We ran AM05 on PdPtGe2S8 (C2/m, monoclinic) (remark: doubtful: it includes the strain energy of another functional's geometry) and found that its ΔE_mix vs. P2/m PdGeS4 and P2/m PtGeS4 is 0.023 meV atom⁻¹.